Calculated properties

When the (0001) surface plane of rhombohedral V₄Mo₃ in R-3m (18.6-Å-thick slab) is calculated with PBEsol, the surface energy γ is 3.25 J/m2.